Task: estimate the ωB97M-V//r2SCAN+rVV10 result for the reaction [C4H10O3P]* + Mo(CO)6 → [C4H10O3P]Mo(CO)5* + CO at a full inhibitor layer of butylphosphonic acid (bound by BuPO3H2 + OH* → PC4H10O3* + H2O; 3.4 per nm²) on amorphous SiO2 with 4.1×10¹⁴ OH/cm² (1.45 nm² cell) (remark: not checked against measurements; one patch of a glass that a learned potential made; the slab has a lower form).
Answer: ΔE_rxn (separated reactants → adsorbed products) 0.21 eV

Q: What does r2SCAN+rVV10 give for B(NMe2)3 adsorbed on hydroxylated α-Al2O3(0001), with 15.3 bridging OH per nm² (coverage 0.73 per nm², intact)?
A: The deformation energy of the substrate is 0.02 eV, the molecular deformation energy on adsorption is 0.07 eV, the adsorbate-surface interaction energy relative to the deformed fragments is -0.85 eV and the nonlocal dispersion contribution to the adsorption energy is -0.55 eV.

Q: What does rev-vdW-DF2 give for cyclo[CCCH2CH2CCCH2CH2](ads) + O(ads) → cyclo[CCCH2CH2CCCH2CH](ads) + OH(ads) on Ir(211) (remark: not checked against measurements)?
A: The energy change of the surface reaction, each species adsorbed on its own is -0.20 eV.

Q: What does ωB97M-V//ωB97X-D3(BJ) give for gaseous Mo(NtBu)2Br⁻ (singlet, anion of: bromobis(tert-butylimido)molybdenum)?
A: The singlet–triplet electronic energy gap (ET − ES) is 0.18 eV.

Task: estimate the HSE06 hybrid DFT result for a Si substitutional on Ga paired with a missing O atom in monoclinic ZnGaInO4 in No. 10 (with its cations ordered, in its lowest form at each charge) (remark: not checked against measurements).
Answer: defect relaxation volume in charge state +1 at EF = E_VBM -7.4 Å^3, trace of the relaxation volume tensor for q = +1, EF at the CBM -3.7 Å^3, linear strain dependence of the formation energy under in-plane biaxial tension on (001), defect charge +1, Fermi level pinned at the valence band edge 247 meV/% and linear coefficient of E_f(ε) for uniaxial stress in the [100] direction, ε > 0 in tension, charge state +1, εF at the VBM 65 meV/%

Task: estimate the PBEsol ΔSCF on r2SCAN+rVV10 geometries result for a C atom (bonded to 3 H and C; 2.3 Å above the adsorbate-free surface's top heavy atom) of intact adsorbed AlEt3 on bare m-HfO2(-111) surface (coverage 0.76 per nm²) (remark: its lab check passed, but had no case like this).
Answer: C 1s core ionization energy (relative to the vacuum level of the surface with no adsorbate, calibrated using one experimental peak) 289.31 eV

Q: What does PBE0-D3(BJ) give for gaseous [MoF4]2 (remark: a ground state's spin is unsure)?
A: The energy of the broken-symmetry singlet relative to the quintet is 0.9 kJ/mol.

Q: What does scalar-relativistic PBE0 give for an isolated neutral Au–Tl atom pair (lowest electronic state found, head-on collision, by centre-of-mass energy) (remark: not checked against measurements; lacks spin-orbit coupling, which matters here)?
A: The minimum internuclear distance at a collision energy of 1 eV is 2.054 Å, the minimum internuclear distance at a collision energy of 3 eV is 1.971 Å, the minimum internuclear distance at a collision energy of 10 eV is 1.805 Å, the minimum internuclear distance at a collision energy of 30 eV is 1.593 Å and the minimum internuclear distance at a collision energy of 100 eV is 1.317 Å.